hydroxylated monoclinic HfO2(-111), with 2.3 terminal OH and 2.3 bridging OH per nm², after adding 3.1 HF per nm², one impact of a neutral 25 eV Ar atom, incident along the normal, aimed at a point 0.1 Å from the highest Hf atom, on a line that passes 0.69 Å from F 0.3 Å above the top and 0.10 Å from Hf 1.6 Å below the top, slab at 0 K, depths below the host's highest atom, negative above it by r²SCAN molecular dynamics (remark: the total energy wasn't well conserved; one trajectory, not a mean) -> gain in potential energy (at 58.3 fs) 8.40 eV, gain in potential energy (at 96.4 fs) 12.65 eV, gain in potential energy (at 118.4 fs) 11.20 eV, gain in potential energy (at 140.4 fs) 10.79 eV, gain in potential energy (at 181.6 fs) 12.24 eV, gain in potential energy (at 221.9 fs) 10.03 eV